According to BLYP, Ca2Pt2Al [Immm] (uniaxial [001] strain of +0.75%) has a volume of 22.5 Å³/atom.